Within PBEsol, the (010) surface of MgCdS2 (space group Cm) (8.1 Å film) is found to have a surface energy γ of 0.5 J/m^2. Within rev-vdW-DF2, the (11$\bar{2}$0) surface plane of trigonal CdZn$_2$Se$_2$Te (space group No. 156) (4.2 Å film) (remark: doubtful: it includes the strain energy of another functional's geometry) is found to have a surface energy γ of 0.3 J/m^2.